Formula; System; Theory; Voronoi spin population of the atom [electrons]
beta-Si3N4; Cr substituting for Si (Cr_Si), charge -1, spin 3/2, about Cs symmetry, nucleus: Si with 4 N at 1.68 to 1.74 Å, 3.1 Å from the atom with the most spin; PBEsol on HSE06 geometries; 0.016